DFT results

| Compound | Space group | System | Theory | Result |
|---|---|---|---|---|
| Nb2Mo2W2IrPt | No. 1 | 4 + 4 superlattice | r2SCAN meta-GGA | ρ_calc 14.66 g cm⁻³; average nearest-neighbor distance 2.570 angstrom; lattice parameter along the a axis 5.043 angstrom; lattice parameter b 5.044 angstrom; c-axis lattice parameter 10.09 angstrom; average distance from Mo to its 14 nearest neighbors 2.930 angstrom |
| Ti2MoWCN | No. 25 | 2 + 2 superlattice | r2SCAN meta-GGA | ρ_calc 8.848 g cm⁻³; average nearest-neighbor distance 2.043 angstrom; lattice parameter along the a axis 4.187 angstrom; lattice parameter b 4.277 angstrom; c-axis lattice parameter 8.417 angstrom; average distance from Mo to its 3 nearest neighbors 2.095 angstrom |
| AlGaSb2 | No. 156 | - | DFT (PBEsol) | ρ_calc 4.881 g cm⁻³; average nearest-neighbor distance 2.655 angstrom; lattice parameter along the a axis 4.330 angstrom; c-axis lattice parameter 7.129 angstrom; average distance from Al to its 4 nearest neighbors 2.663 angstrom |
| Sn2Ge2S3Se4Te | No. 156 | 4 + 4 superlattice | r²SCAN+D3(BJ) | ρ_calc 5.334 g cm⁻³; average nearest-neighbor distance 2.597 angstrom; lattice parameter along the a axis 3.670 angstrom; c-axis lattice parameter 49.22 angstrom; average distance from Sn to its 6 nearest neighbors 2.661 angstrom; average distance from Ge to its 6 nearest neighbors 2.575 angstrom |
| SnGe2 | No. 74 | - | DFT (PBE) | ρ_calc 5.254 g cm⁻³; average nearest-neighbor distance 2.566 angstrom; lattice parameter along the a axis 4.256 angstrom; lattice parameter b 12.88 angstrom; c-axis lattice parameter 6.088 angstrom; average distance from Ge to its 4 nearest neighbors 2.572 angstrom |
| Ga3Sb2As | No. 115 | - | DFT (PBEsol) | ρ_calc 5.501 g cm⁻³; average nearest-neighbor distance 2.574 angstrom; lattice parameter along the a axis 4.228 angstrom; c-axis lattice parameter 17.82 angstrom; average distance from Sb to its 4 nearest neighbors 2.625 angstrom |
| FeRuCo3Ni3 | No. 115 | 1 + 1 superlattice | DFT (PBE) | ρ_calc 9.262 g cm⁻³; average nearest-neighbor distance 2.505 angstrom; lattice parameter along the a axis 3.600 angstrom; c-axis lattice parameter 7.051 angstrom; average distance from Fe to its 12 nearest neighbors 2.514 angstrom; average distance from Ru to its 12 nearest neighbors 2.543 angstrom |
| Cs2Ta2Se3S3 | No. 156 | 2 + 2 superlattice | r2SCAN meta-GGA | ρ_calc 5.263 g cm⁻³; average nearest-neighbor distance 2.660 angstrom; lattice parameter along the a axis 7.569 angstrom; c-axis lattice parameter 12.22 angstrom; average distance from S to its 2 nearest neighbors 2.489 angstrom; average distance from Se to its 2 nearest neighbors 2.617 angstrom |
| CdHgSSe | No. 17 | 1 + 1 superlattice | DFT (PBE) | ρ_calc 6.198 g cm⁻³; average nearest-neighbor distance 2.616 angstrom; lattice parameter along the a axis 6.089 angstrom; lattice parameter b 6.120 angstrom; c-axis lattice parameter 6.097 angstrom; average distance from Cd to its 4 nearest neighbors 2.630 angstrom |
| BaSrTiSnO6 | No. 99 | 1 + 1 superlattice | DFT (PBEsol) | ρ_calc 6.245 g cm⁻³; average nearest-neighbor distance 2.140 angstrom; lattice parameter along the a axis 4.021 angstrom; c-axis lattice parameter 8.015 angstrom; average distance from Ba to its 12 nearest neighbors 2.877 angstrom; average distance from Sr to its 12 nearest neighbors 2.805 angstrom |
| As2SSeI2 | No. 31 | - | PBE+D3(BJ) | ρ_calc 5.243 g cm⁻³; average nearest-neighbor distance 2.568 angstrom; lattice parameter along the a axis 3.870 angstrom; lattice parameter b 8.412 angstrom; c-axis lattice parameter 10.01 angstrom; average distance from As to its 3 nearest neighbors 2.520 angstrom |
| ZrSnSi4C2Ge4 | No. 25 | 2 + 2 superlattice | DFT (PBEsol) | ρ_calc 4.705 g cm⁻³; average nearest-neighbor distance 2.187 angstrom; lattice parameter along the a axis 3.291 angstrom; lattice parameter b 3.913 angstrom; c-axis lattice parameter 34.90 angstrom; average distance from Sn to its 2 nearest neighbors 2.251 angstrom |